Computed values

Calculations on As on Ga's site next to N on As's site in zinc-blende GaAs [F-43m] (charge 0, C3v symmetry) with PBEsol at r2SCAN's lattice yield an average N–Ga bond length (3 bonds of the defect N, 64-site supercell, single k-point) of 1.935 Å.
With HSE06 at r2SCAN's lattice, we obtain for a nearest-neighbor Cd_Ga–N_P pair in zincblende GaP [F-43m] (defect charge -1, point group C3v) an average N–Ga bond length (3 bonds of the defect N, 64-site supercell, single k-point) of 1.987 Å.